Computed values

Formula	Symmetry	System	Functional	Remark	Magnetic moment [μB per atom]
tetragonal Al3Co2Mn	P4/mmm, No. 123	(110) slab, 6.0 Å film	DFT-r2SCAN	-	0.8
tetragonal Ga2PtRh2IrMn2	P-4m2, No. 115	-	DFT (LDA)	-	1.1
orthorhombic FeMnB2	Amm2, No. 38	(010) slab, 8.7 Å film	DFT-HSE06	-	1.4
PrTiGe	P4/nmm	(100) surface, 4.0 Å film	DFT-PBEsol	-	1.1
Co3Fe4	-	(001)-cut slab, about 10 Å thick ({100} on the underlying cubic axes), with Ru for the outermost Fe	WC	-	1.8
Ni8Al	I4/mmm	(001) surface, 7.0 Å film	DFT-r2SCAN	-	0.5
Mg2NiBr6	C2/m	sheet, 1 layer	LDA (VWN)	-	0.2
rhombohedral Cu5Co2	R-3m, No. 166	(11-20) slab, 6.2 Å film	optPBE-vdW	-	0.5
monoclinic RuTl2Cl2Br4	C2/m, No. 12	(110) slab, 5.7 Å film	DFT-r2SCAN	-	0.2
tetragonal Pd2PrSi2	I4/mmm, No. 139	-	DFT-PBEsol	not the ground state	0.4
NiPd2	-	(001)-cut slab, about 12 Å thick ({110} on the underlying cubic axes), with Pt for the outermost Pd	DFT-PBEsol	-	0.6
tetragonal Pt4Cr	I4/m, No. 87	-	DFT-PBEsol	-	0.2